First-principles data

NiGe (No. 191) | r²SCAN | nearest neighbours (Ni–Ge) 2.43 Å
CuCoCrO4 (No. 91) | r²SCAN+U | electron density of states mass 5.0 m_e | effective density of conduction states at 300 K 2.8e+20 per cm³ | distance to the next conduction band of its spin 0.05 eV | distance to the conduction bottom of the other spin 1.90 eV | hole mass 5.2 m_e | hole density of states mass 8.9 m_e
RbCaInCl6 (No. 163) | r²SCAN+rVV10 | distance to the next valence band 0.00 eV
NaSrI2Br (No. 11) | r²SCAN shifted to the HSE06 gap + SOC | refractive index at long wavelengths 1.80 | electronic permittivity 3.25 | refractive index at 589 nm 1.85 | birefringence at long wavelengths 0.023 | birefringence at 589 nm 0.025 | Abbe number 26
Sr2ScGaS5 (No. 36) | r²SCAN | hole mass (along b) 1.0 m_e | hole mass (along c) 2.4 m_e | hole mass (along a) 2.4 m_e
V7Ir (I4/mmm) | r²SCAN | plasma frequency 5.09 eV | rms Fermi velocity 3.80 ×10⁵ m/s | resistivity times mean free path 7.99 ×10⁻¹⁶ Ω m² | lowest plasma frequency 4.01 eV | highest plasma frequency 5.55 eV | resistivity times mean free path along best axis 6.74 ×10⁻¹⁶ Ω m²
Sc6GeP2S3 (C2/m) | r²SCAN | nearest neighbours (Sc–P) 2.60 Å | nearest neighbours (Sc–Ge) 2.65 Å | nearest neighbours (Sc–S) 2.65 Å
YAl2CmO6 (No. 44) | r²SCAN | net moment 7 μB per formula unit | magnetisation 0.79 T
Ta6MoFe5 (No. 65) | r²SCAN | field gradient Vzz (Mo) -3.07 ×10²¹ V/m² | field gradient's asymmetry (Mo) 0.49 | quadrupole coupling size (Mo) 1.63 MHz | highest NQR line (Mo) 0.469 MHz
ScAuAl (P-62c) | r²SCAN | states at the Fermi level per eV per atom of its element (Sc 3d) 0.62 | states at the Fermi level per eV per atom of its element (Au 5d) 0.059 | states at the Fermi level per eV per atom of its element (Al 3p) 0.28
ScNi4Al8 (I4/mmm) | r²SCAN | mean Bader charge (Sc) 1.50 e | mean Bader charge (Ni) -2.48 e | mean Bader charge (Al) 1.05 e
YbPt2 (Fd-3m) | r²SCAN | reflectance (450 nm) 49 % | reflectance (550 nm) 53 % | reflectance (633 nm) 54 % | reflectance (650 nm) 55 %